neutral aqueous hydrolysis of Si(NH2)3–N(CH3)SiH3 (a cluster mimicking SiCN) at the Si–N bond, associative route in pure H₂O, 3 explicit waters in addition to the reactants by r²SCAN-D4/SMD//B3LYP-D4 (remark: this method missed its lab check) → Int3 adduct free energy vs. free reactants (25 °C) 49.8 kJ mol⁻¹, ΔG(TS4) vs. separated reactants (Si–N cleavage, 25 °C) 60.7 kJ mol⁻¹, Gibbs energy ΔG of the post-reactive complex relative to the reactants at infinite separation (25 °C) -64.2 kJ mol⁻¹
gas-phase reaction Cu(acac)(N2) → Cu(acac) + N2, acac: acetylacetonato by a collision-limit estimate on r²SCAN-D4//PBE0-D3(BJ) (remark: not checked against measurements) → log10 of an upper bound on the high-pressure rate constant in s⁻¹ at 200 °C 4.2, log10 of an upper bound on the high-pressure rate constant in s⁻¹ at 300 °C 6.5, log10 of an upper bound on the high-pressure rate constant in s⁻¹ at 400 °C 8.0
Si(100) 2×1 with both atoms of every dimer bearing one H, etch step (*Si)SiI3 + I(g) → *Si• + SiI4(g) (I• breaking the last Si-Si back bond; once the site has reacted with 2 HI), cell area 1.18 nm² by HSE06-D3(BJ)//r²SCAN+rVV10 with a ωB97M-V cluster correction (remark: not checked against measurements; its electronic state is in doubt; other bonds change too; without the halogen atom's spin-orbit coupling) → ΔE_rxn (separated reactants → adsorbed products, before desorption) -1.15 eV
ZnGaInO4 [P2/m, #10], Li substituting for Zn adjacent to the O vacancy, Ga and Zn ordered in rows, charge 0, spin 1/2, on the O site with 3 In and 1 Zn at a mean 2.12 Å, about Cs symmetry, nucleus: Zn with 4 O at 1.97 to 2.03 Å, 4.85 Å from the atom with the most spin by PBEsol on HSE06 geometries (remark: this charge is never the stable one; the isotropic part lacks core polarization) → a_iso(⁶⁷Zn) 14.0 MHz, ⁶⁷Zn anisotropic hyperfine constant b (A∥ = a + 2b) 0.40 MHz
otherwise H-covered Ge(110), reaction Si2H5* → SiH* + SiH4(g) (elimination from an adsorbed fragment; the group's SiH3 leaves with one of its own H atoms) at two bonded surface atoms (Ge-Si2H5 and Ge-H), 1.36 nm² cell by ωB97M-V//r²SCAN+rVV10 with a CCSD(T) cluster correction (remark: not checked against measurements) → reaction energy to the separated products 2.23 eV, E_rxn, adsorbed final state, no desorption 1.97 eV, E_des of the gaseous product 0.26 eV
CCH2OH* → CCHOH* + H* on Ir(111) by RPBE//rev-vdW-DF2 (remark: not checked against measurements) → reaction energy relative to isolated adsorbed species, without coadsorbate interactions -0.08 eV
Ti(N(CH3)2)2(HCl)(NH2) adsorbed on N/Ti-terminated TiN(100) by rev-vdW-DF2 (remark: some starts fell apart, so it may be short-lived) → Bader charge on the adsorbate (net) -0.24 e, change in work function due to adsorption of one adsorbate per 1.07 nm² -0.56 eV, highest harmonic vibrational frequency of the adsorbate 3429 cm-1
bare Ru(0001), C atom (bonded to 2 H and 2 C; one of 2 alike) of intact adsorbed tricarbonyl(1,3-cyclohexadiene)ruthenium, coverage 0.99 per nm² by RPBE ΔSCF on r²SCAN+rVV10 geometries (remark: not checked against measurements; at best metastable, as a reacted form is lower; a charge-transfer final state, so the main line may lie higher) → core-level C 1s binding-energy shift (relative to C bonded to 2 H and 2 C in gaseous Ru(chd)(CO)3, after adding the adsorbate-free surface's work function) -0.91 eV
gas-phase reaction SrEt2 → SrHEt + C2H4 by ωB97M-V//PBE0-D3(BJ) (remark: not checked against measurements; the saddle lies below the separated products) → ΔH‡ (298 K), one step 76.0 kJ mol⁻¹, activation Gibbs energy ΔG‡ at 298 K and 1 bar for a single step 79 kJ mol⁻¹, activation Gibbs energy ΔG‡ at 500 K and 1 bar for a single step 80 kJ mol⁻¹, activation Gibbs energy ΔG‡ at 700 K and 1 bar for a single step 81 kJ mol⁻¹
gas-phase reaction Sc(iPr)3 → Sc(iPr)2 + iPr by a collision-limit estimate on PBE0-D3(BJ) (remark: not checked against measurements) → log10 of an upper bound on the high-pressure rate constant in s⁻¹ at 200 °C -7.9, log10 of an upper bound on the high-pressure rate constant in s⁻¹ at 300 °C -3.0, log10 of an upper bound on the high-pressure rate constant in s⁻¹ at 400 °C 0.4
OH-terminated amorphous SiO2 (4.1 OH nm⁻²), reaction [CH3O3S]* + Ru(EtCp)2 → EtCp* + [CH3O3S]Ru(EtCp) (Ru(EtCp)2 = bis(ethylcyclopentadienyl)ruthenium) at a full inhibitor layer of methanesulfonic acid (bound by MeSO3H + OH* → CH3SO3* + H2O; 3.4 per nm²), less one molecule per cell,, supercell area of 1.45 nm² by optB88-vdW//r²SCAN+rVV10 (remark: not checked against measurements; one patch of a glass that a learned potential made; the slab has a lower form) → energy of the adsorbed products relative to the separated reactants 1.65 eV, reaction energy to the fully separated products, referenced to the separated reactants 2.53 eV
H3PO4 + SiH2(OH)(SiH3) → H2O + P(O)(OH)2(OSiH2SiH3) (in water), 1 mol dm⁻³ in pure water, undissociated forms, no explicit solvent by PBE0-D3(BJ)/SMD//B3LYP-D4 (remark: checked against only a few measurements) → ΔG of reaction (25 °C) 2.1 kJ mol⁻¹
the gas-phase dissociative electron attachment e⁻ + Ta(NtBu)(NMe2)2 → Ta(NtBu)(NMe2) + NMe2⁻ by r²SCAN-D4//ωB97X-D3(BJ) (remark: not checked against measurements) → thermochemical threshold at 0 K 3.53 eV
OH-terminated amorphous HfO2 (6.7 OH nm⁻²), dichlorobis(cyclopentadienyl)hafnium adsorbed on a full inhibitor layer of (dimethylamino)trimethylsilane (bound by SiMe3(NMe2) + H* → SiC3H9* + C2H7N; 2.5 per nm²), supercell area of 1.19 nm² by transition-state theory on optB88-vdW//r²SCAN+rVV10 (remark: not checked against measurements; one patch of a glass that a learned potential made; with estimated vibrations) → Arrhenius activation energy of molecular desorption at 250 °C 0.93 eV, log10 of the first-order rate constant for molecular desorption in s⁻¹ at 150 °C 6.6, log10 of the first-order rate constant for molecular desorption in s⁻¹ at 250 °C 8.7, log10 of the first-order rate constant for molecular desorption in s⁻¹ at 350 °C 10.1
an isolated pair of neutral N and Tl atoms, lowest electronic state found, head-on collision, by centre-of-mass energy by scalar-relativistic PBE0 (remark: not checked against measurements; lacks spin-orbit coupling, which matters here) → distance of closest approach r0 at E = 1 eV 1.668 angstrom, distance of closest approach r0 at E = 3 eV 1.555 angstrom, distance of closest approach r0 at E = 10 eV 1.361 angstrom, distance of closest approach r0 at E = 30 eV 1.155 angstrom, distance of closest approach r0 at E = 100 eV 0.909 angstrom
interstitial O atom in the vicinity of the a-HfO2/a-SiO2 interface, 1.8 Å into the amorphous HfO2 from interface 2, bonded to 4 Hf at charge +2, bonded to 2 Hf + 1 Si at charge -2 by HSE06 (remark: one site in one model; includes a wider rearrangement of the stack; the defect moves or rebonds away from this site; not converged with the cell's size; its depth differs with its charge; this method missed its lab check; includes rebonding) → mass-weighted displacement ΔQ between charge states 0 and -2 31.5 amu^½ Å
gas-phase reaction HfCl3(OMe) → HfHCl3 + HCHO by transition-state theory on CCSD(T)//PBE0-D3(BJ) (remark: not checked against measurements; the saddle lies below the separated products) → log10[k∞(200 °C)/s⁻¹] -15.2, log10[k∞(300 °C)/s⁻¹] -10.1, log10[k∞(400 °C)/s⁻¹] -6.5
hydroxyl-terminated α-Al2O3(0001), 15.3 bridging OH per nm², reaction O-H* + AlEt3 → O-AlEt2* + C2H6 (first ligand exchange), surface supercell of 1.37 nm² by rev-vdW-DF2//r²SCAN+rVV10 (remark: not checked against measurements) → adsorption energy before reaction (negative if bound) -1.54 eV, reaction energy with both reactants and products at infinite separation -2.19 eV, E(separated products, best site found) − E(separated reactants) -2.59 eV, ΔE_rxn from the separated reactants to the adsorbed products, prior to desorption -2.44 eV, E_des of the gaseous product 0.26 eV
(100) surface of β-ZrF4, reaction ZrH* + F* + H2(g) → ZrH2* + HF(g) at a top Zr atom (originally bonded to 6 F), cell area 1.54 nm² by ωB97M-V//r²SCAN+rVV10 (remark: not checked against measurements) → reaction energy for uptake of the ligand 2.06 eV
the aqueous oxidation of the Si-Si bond of SiF-Si under the dimer of a nine-atom cage cut from Si(100) and capped with H (a cluster model of silicon) by peracetic acid, 3 further explicit waters, etchant at 1 mol/L, multistep oxidation by ωB97M-V/C-PCM//B3LYP-D4 (remark: this method missed its lab check) → Gibbs energy of activation at 25 °C taken as the largest increase from the reactants or any preceding minimum 90.0 kJ mol⁻¹, log10 of the Eyring rate constant per bond (s⁻¹) at 25 °C and 1 M etchant -3.0
a-Si3N4 slab terminated by NH2 (4.3 nm⁻²) and NH (4.3 nm⁻²), reaction NH2* + CF3COOH → O2CCF3* + NH3, 1.16 nm² supercell, gas pressure 10 Pa by transition-state theory on rev-vdW-DF2//r²SCAN+rVV10 (remark: this method missed its lab check on sticking probabilities; its edge-sharing tetrahedra may be unusually reactive; one patch of a glass that a learned potential made; the slab has a lower form) → common logarithm of the net per-site reaction rate in s⁻¹ at 150 °C, competition from other reactions ignored 1.6, common logarithm of the net per-site reaction rate in s⁻¹ at 250 °C, competition from other reactions ignored 1.2, common logarithm of the net per-site reaction rate in s⁻¹ at 350 °C, competition from other reactions ignored 0.9, common logarithm of the net per-site reaction rate in s⁻¹ at 450 °C, competition from other reactions ignored 0.7
interstitial F in amorphous In-Zn oxide (In:Zn = 5:1), at a site where it rests at charge -1 as a fluoride ion, with F bonded to In at 2.19 Å, In at 2.25 Å, In at 2.34 Å, Fermi level at the conduction band minimum, against ½F2 by HISS (remark: a learned potential made the glass; not checked against measurements; one site in one model) → E^f (q = -1) -3.37 eV
gas-phase dissociation cyclopentanone⁺ → C5H7O⁺ (SMILES O=C1[CH]CCC1) (rearranged) + H by ωB97M-V//ωB97X-D3(BJ) (remark: not checked against measurements) → D(0 K) 2.20 eV
clean (001) surface of C54-type TiSi2, reaction Hf(NMe2)4 → C8H23HfN4* + H* (by C-H scission; Hf(NMe2)4 = tetrakis(dimethylamido)hafnium) at a full inhibitor layer of (dimethylamino)trimethylsilane (bound by SiMe3(NMe2) → SiC3H9* + C2H6N*; 1.3 per nm²), supercell area of 1.57 nm² by r²SCAN+rVV10 (remark: not checked against measurements; the slab has a lower form) → ETS − E(separated reactants) 0.37 eV, energy barrier with respect to the adsorbed state 1.09 eV, increase in TS energy caused by the inhibitor, relative to the uninhibited surface, each at its best site 2.83 eV, energy of the adsorbed products relative to the separated reactants -0.12 eV
CH3C(CH2)(CH3)N* → CH3C(CH2)CH3* + N* on Mo(110) by rev-vdW-DF2 (remark: not checked against measurements) → reaction energy relative to isolated adsorbed species, without coadsorbate interactions -0.36 eV
gas-phase dissociative electron attachment e⁻ + Al(EtCp)Me2 → Al(EtCp)Me⁻ (rearranged) + CH3 by r²SCAN-D4//ωB97X-D3(BJ) (remark: not checked against measurements) → thermochemical threshold at 0 K 2.18 eV
gas-phase reaction SnCl3(NHMe) → SnHCl3 + HN=CH2 by CCSD(T)//PBE0-D3(BJ) (remark: not checked against measurements) → ΔH‡ (298 K), one step 258.8 kJ mol⁻¹
the aqueous cleavage of the Si-F bond of SiH(SiH3)2-F (a cluster model of silicon after a halogen's etch) by acid hydrolysis with H3O⁺, 3 further explicit waters, etchant at 1 mol/L, associative path by ωB97M-V/C-PCM//B3LYP-D4 (remark: this method missed its lab check; probably too high, as the hydronium must stay beside the bond) → relative Gibbs energy of the pre-reactive complex (25 °C, separated reactants as zero) 42.2 kJ mol⁻¹, G(adduct intermediate) − G(separated reactants) at 25 °C 68.1 kJ mol⁻¹, relative Gibbs energy of TS2 at 25 °C (Si-F cleavage and 2 H transfers, separated reactants set to zero) 91.8 kJ mol⁻¹, Gibbs energy ΔG of the post-reactive complex relative to the reactants at infinite separation (25 °C) 80.0 kJ mol⁻¹
dissociative electron attachment to gas-phase ZnBr2 yielding ZnBr⁻ + Br by CCSD(T)//ωB97X-D3(BJ) (remark: not checked against measurements) → thermochemical threshold at 0 K 1.67 eV
Ge(001) with an overlayer of SiO2, Ge atom (bonded to 1 H at 1.53 Å, 1 O at 1.78 Å and 2 Ge at 2.44 to 2.45 Å; 0.7 Å into the Ge from the interface) in a stack by r²SCAN ΔSCF on HSE06 geometries (remark: atoms' shifts narrowly missed their lab check; one small model of the interface) → EB − ⟨EB⟩ for Ge 2p (average taken inside the Ge layer) 0.53 eV
single gas-phase pair of neutral Sc and In atoms, lowest-energy electronic solution found, vs. two non-interacting atoms by scalar-relativistic Hartree-Fock (remark: not checked against measurements) → E_int at R = 1.3 Å 50.88 eV, E_int at R = 1.4 Å 35.65 eV, E_int at R = 1.5 Å 25.21 eV, E_int at R = 1.6 Å 18.00 eV, E_int at R = 1.8 Å 9.402 eV, E_int at R = 2 Å 4.727 eV
gaseous [CuCl]2, name: copper monochloride dimer by r²SCAN-D4//ωB97X-D3(BJ) (remark: not checked against measurements) → adiabatic ionization energy 8.32 eV, vertical EA 1.07 eV, adiabatic EA (anion rearranges during geometry optimization) 2.00 eV, anion vertical detachment energy (after anion rearrangement) 2.52 eV